Simulation summary

Formula; Space group; Case; Functional; Remark; Result
low quartz (silica); -; S–C defect pair (SO–CO), charge 0; r2SCAN meta-GGA; -; "O Bader charge (one atom, 4.1 Å from the defect center) -1.61 e; O Bader charge (one atom, 4.6 Å from the defect center) -1.61 e"
the gas-phase ion-pair formation e⁻ + PHEt → PH⁻ + C2H5⁺ + e⁻; -; -; CCSD(T)//ωB97X-D3(BJ); not checked against measurements; 0 K thermochemical threshold energy 9.83 eV
wurtzite-type GaN with zinc substituted on 16.7% and tin on 16.7% of the cation sites; -; stress-free, one quasi-random Ga32Zn8Sn8N48 cell; DFT-LDA; "not checked against measurements; the gap is narrow, which makes responses unsure"; "clamped static relative permittivity perpendicular to the c axis 11.51; κ33 (static, fixed strain) 12.69"
gas-phase reaction ZrI4 → ZrI3 + I; -; -; a collision-limit estimate on PBE0-D3(BJ); not checked against measurements; "log10 k∞ (s⁻¹), upper bound, 200 °C -18.5; log10 k∞ (s⁻¹), upper bound, 300 °C -12.2; log10 k∞ (s⁻¹), upper bound, 400 °C -7.8"
amorphous InGaZnO₄ (quenching rate = 270 K/ps) with one O atom replaced by N; -; at an O site originally bonded to Zn at 1.93 Å, In at 2.06 Å, In at 2.13 Å; HSE06 (relaxed in HSE06); "a learned potential made the glass; not checked against measurements, and a related check on crystals missed; one site in one model"; "(0/-) charge transition level below the CBM -0.05 eV; acceptor ionization energy (0/-) 2.56 eV"
antipolar o-ZrO₂ (Pbca) with 3.12% Ni cation substitution compensated by 1.56% vacancies on the O sublattice; -; stress-free, one quasi-random Zr31NiO63 cell; r2SCAN+rVV10; -; "effective coordination of Ni atoms 5.1; mean interatomic distance from Ni to its bonded neighbors 2.079 Å; effective coordination of Zr atoms 6.8; mean interatomic distance from Zr to its bonded neighbors 2.146 Å; effective coordination of O atoms 3.4; mean interatomic distance from O to its bonded neighbors 2.143 Å"
SiClCH₃ on Cu(111); -; -; rev-vdW-DF2; -; "smallest bond length between Si of the adsorbate and Cu of the surface 2.30 Å; intra-adsorbate C–H bond length 1.10 Å; intra-adsorbate C–Si bond length 1.88 Å; intra-adsorbate Si–Cl bond length 2.13 Å"
intermediate 2 of the aqueous Si(OH)₂F-NHSiH₃ + OH⁻ reaction (silicon nitride cluster model, Si–N cleavage); -; "3 further explicit waters, etchant at 1 mol/L, associative path; at this point: adduct"; B3LYP-D4/C-PCM; -; interatomic distance r(Si-N) for the bond to the departing group 2.038 Å
amorphous HfO2 with 6.7 OH per nm²; -; reaction HfCl4 → HfCl3* + Cl*, 1.19 nm² cell; ωB97M-V//r2SCAN+rVV10; "not checked against measurements; one patch of a glass that a learned potential made"; energy change of reaction from isolated reactants to adsorbed products -2.89 eV
V_N near the Si₃N₄/GaN interface on the polar faces of GaN; -; 3.3 Å into the GaN from interface 2, the N face, (000-1), of GaN against Si3N4, at a site bonded to 4 Ga; HSE06 hybrid DFT; "one site in one model; a metastable level; this method missed its lab check"; "thermodynamic charge-state transition energy (+3/+2) from the valence band top of GaN 0.68 eV; (+3/+2) charge transition level below the CBM of GaN 2.53 eV; +3/+2 trap level above the valence band edge of amorphous Si₃N₄ 0.42 eV; E_CBM(a-Si₃N₄) − ε(+3/+2) 4.03 eV; thermodynamic charge-state transition energy (+2/+1) from the valence band top of GaN 0.63 eV; (+2/+1) charge transition level below the CBM of GaN 2.58 eV"
WHF₂⁻ formation by electron attachment to gas-phase WH₂F₂ with loss of a neutral hydrogen atom; -; -; r2SCAN-D4//ωB97X-D3(BJ); "not checked against measurements; a ground state's spin is unsure"; 0 K thermochemical threshold energy 1.96 eV
isolated Ti adatom on graphene; -; unreacted with the surface; DFT (PBEsol); the same calculation in r2SCAN+rVV10 missed its lab check; single-atom adsorption strength relative to the gas-phase atom (higher = more strongly bound) 2.10 eV
dangling bond on a Si atom back-bonded to three Si atoms, with Cl added, near the interface between Al₂O₃ and Si(001); -; 0.9 Å into the Si from interface 1, the upper (001) face of Si against Al2O3; HSE06 hybrid DFT; one site in one model; "total spin magnetization in charge state -1 1 μB; minimum bond length at the Cl atom (Cl–Si bond), charge state -1 2.139 Å; Q(Cl) from IAO analysis, charge state -1 -0.26 e; Hirshfeld spin moment of the Si atom carrying the most spin, charge state -1 0.12 μB"
gaseous WSCl2; -; name: dichlorosulfidotungsten; PBE0-D3(BJ)//ωB97X-D3(BJ); "the singlet is spin-contaminated, so the true gap may differ much; a ground state's spin is unsure"; S–T gap E_singlet − E_triplet (without ZPVE) 0.15 eV
antipolar o-ZrO₂ (Pbca) with 6.25% Ni cation substitution compensated by 3.12% vacancies on the O sublattice; -; stress-free, one quasi-random Zr30Ni2O62 cell; r2SCAN meta-GGA; not checked against measurements; E − E_Pca2_1 -4.1 meV per formula unit
Mo((CH3)3CN)2(N(CH3)2)2 adsorbed on Si-terminated hexagonal MoSi2(10-11); -; -; rev-vdW-DF2; some starts fell apart, so it may be short-lived; "ΔE_ZPE upon adsorption 0.17 eV; adsorbate net charge from Bader charge analysis -1.56 e; work-function difference between the surface with and without the adsorbate, one adsorbate per 1.78 nm² -1.35 eV; top harmonic vibrational frequency of the adsorbed species 3105 cm^-1"
gaseous Ru(Me-amd)(CO)⁻; -; triplet, anion of: carbonyl(N,N'-dimethylacetamidinato)ruthenium; ωB97X-D3(BJ); -; "net Hirshfeld charge on the Ru atom -0.02 e; Hirshfeld charge on the N,N'-dimethylacetamidinato ligand -0.49 e; CO ligand charge (Hirshfeld) -0.48 e; spin population (Hirshfeld) of the ruthenium atom 1.85; Hirshfeld spin population on the N,N'-dimethylacetamidinato ligand 0.13; unpaired spin population on the carbon monoxide ligand from Hirshfeld analysis 0.02"
beta-Si3N4; P63/m; P on Si's site next to interstitial H, charge -2; r2SCAN meta-GGA; -; "N Bader charge (one atom, 1.6 Å from the defect center) -2.17 e; N Bader charge (one atom, 1.7 Å from the defect center) -2.20 e; N Bader charge (one atom, 2.0 Å from the defect center) -2.21 e; N Bader charge (one atom, 2.1 Å from the defect center) -2.05 e; ⟨q_Bader⟩ over 2 Si atoms at 2.8 Å from the defect centre 3.05 e; Si Bader charge (one atom, 2.9 Å from the defect center) 3.08 e"
a-In–Ga–Zn–O with cation ratio In:Ga:Zn = 1:2:1; -; O atom (bonded to 1 In and 2 Ga at 1.83 to 2.06 Å), defect-free, quenched sample 1; HSE06 on r2SCAN geometries; "such values missed their lab check; a learned potential made the glass"; C_Q(¹⁷O) 5.95 MHz
a-In–Ga–Zn–O with cation ratio In:Ga:Zn = 10:1:1; -; "O atom (bonded to 3 In; 3.22 Å from the defect) at interstitial H (charge +1; as a hydroxyl; nearest metals In at 2.5 Å, In at 2.7 Å, Ga at 2.7 Å, In at 2.8 Å and In at 2.9 Å)"; HSE06 on r2SCAN geometries; "such values missed their lab check; a learned potential made the glass; includes a lasting rearrangement of the glass"; C_Q(¹⁷O) 4.65 MHz
organosilicate glass (SiCOH) with CH2 as a quarter of its bridges (modelled as Si32C16O48H32); -; reaction Si-O + HCl → Si-Cl + H-O of one molecule with one Si-O bond, at one 1.63 Å bond picked for a low product, with the attacked Si bonded to 3 O and 1 C, and the leaving O to 2 Si at an angle of 148° to the bond, in the product; r2SCAN+rVV10; the glass is a bond-switching model; "Si–O distance (attacked atom to leaving atom) 3.62 Å; interatomic distance from the attacked Si center to the Cl of the reacting molecule 2.06 Å; interatomic distance between the reacting molecule's Cl and the migrating H 2.90 Å; distance between the leaving O and the transferred H 0.97 Å"
clean Si(001)-(2×1) surface, εxx = εyy = −1.5%; -; reaction PH3(g) → PH2* + H* (dissociative adsorption) at the two atoms of one dimer (bare Si and bare Si), 2.29 nm² cell; RPBE//r2SCAN+rVV10; not checked against measurements; "binding energy before reaction (negative if bound) -0.69 eV; E(product) − E(separated reactants) -1.70 eV"
Pca2₁ HfO₂ with 3.12% Ba on cation sites, compensated by vacancies on 1.56% of O sites; -; (111) film at -2% biaxial strain, one quasi-random Hf31BaO63 cell; r2SCAN+rVV10; not checked against measurements; "average clamped static dielectric constant 20.3; out-of-plane static dielectric constant at fixed strain 21.8; ε∞ (mean) 4.73; static dielectric constant along the long a axis at fixed strain 18.2; constant-strain static dielectric constant, b-axis component 20.8; polar-axis (c) static dielectric constant, strain-clamped 21.9"
gaseous ScCl2I⁻; -; doublet, anion of: dichloroiodoscandium; ωB97X-D3(BJ); -; zero-point energy 0.071 eV
a-In–Ga–Zn–O with cation ratio In:Ga:Zn = 5:1:3; -; "10 non-hydroxyl O atoms (those within 4 Å of the defect) at interstitial H (charge -1; as a hydroxyl; nearest metals Zn at 2.4 Å, In at 2.5 Å, In at 2.6 Å, In at 2.9 Å and In at 3.1 Å)"; r2SCAN meta-GGA; "not checked against measurements; a learned potential made the glass; it may ionize in a larger cell; metals trap two of the electrons, and in HSE06 such forms are almost never as stable as charge +1; includes a lasting rearrangement of the glass; without the cell's charged background, about 0.2 eV higher per unit of positive charge"; initial-state contribution to the mean oxygen 1s binding-energy shift from the same atoms in the absence of the defect -0.01 eV
reaction Ir(C2H4)2Cp(g) + 125/12 O2(g) → Ir(s) + 9 CO2(g) + 11/3 H2(g) + 17/6 H2O(g); -; -; CCSD(T) with measured sublimation enthalpies; -; change in enthalpy on reaction, ΔH, at 298 K -46.27 eV
gaseous PO(OMe)2⁻; -; singlet, anion of: dimethoxooxophosphorus; ωB97X-D3(BJ); -; zero-point energy 2.402 eV
amorphous Al₂O₃ with 7.2 OH/nm²; -; GaCl3 adsorbed, 1.11 nm² cell, gas at 10 Pa; transition-state theory on r2SCAN+rVV10; "not checked against measurements; includes a surface proton's move; one patch of a glass that a learned potential made; the slab has a lower form"; log10 of the equilibrium fractional coverage by the intact molecule at 250 °C, ignoring reactions 0.0
free pair of neutral beryllium and sodium atoms; -; lowest electronic state found, head-on collision, by centre-of-mass energy; scalar-relativistic Hartree-Fock; not checked against measurements; "apsis of the collision at 1 eV 2.137 Å; apsis of the collision at 3 eV 1.729 Å; apsis of the collision at 10 eV 1.175 Å; apsis of the collision at 30 eV 0.836 Å; apsis of the collision at 100 eV 0.586 Å; apsis of the collision at 300 eV 0.3905 Å"
gas-phase reaction La(vinyl)3 → La(vinyl)2 + vinyl; -; -; r2SCAN-D4//PBE0-D3(BJ); not checked against measurements; bond strength as the dissociation enthalpy at T = 298 K 302.1 kJ mol⁻¹
TiN(111)/Hf₀.₅Zr₀.₅O₂ (orthorhombic)/TiN(111) + 5.6 O/nm²; -; "O atom (bonded to 2 Hf at 2.10 to 2.20 Å and 2 Ti at 2.23 to 2.41 Å; 2.3 Å from the defect's centre; 1.5 Å into the orthorhombic Hf0.5Zr0.5O2 from the electrode's outer plane that the polarization points towards) at a Ti vacancy (in the electrode's outer plane that the polarization points towards) in a stack"; PBEsol ΔSCF on r2SCAN geometries; "atoms' shifts narrowly missed their lab check; one small model of the interface; the oxide has a head-to-head domain wall; the shift's zero is unsure by a few tenths of an eV"; "core-level O 1s binding-energy shift (relative to the mean line 3 to 5.5 Å from the metal in the orthorhombic Hf0.5Zr0.5O2 without the defect) -0.46 eV; initial-state part of the O 1s shift (relative to the mean line 3 to 5.5 Å from the metal in the orthorhombic Hf0.5Zr0.5O2 without the defect) -0.03 eV; final-state (screening) part of the O 1s shift (relative to the mean line 3 to 5.5 Å from the metal in the orthorhombic Hf0.5Zr0.5O2 without the defect) -0.43 eV"
W_Ru in a-Ru₇₂B₂₈; -; mean over sites; RPBE on r2SCAN geometries; "not checked against measurements; a learned potential made the glass"; E_sub (vs. bulk W and bulk Ru) -0.26 eV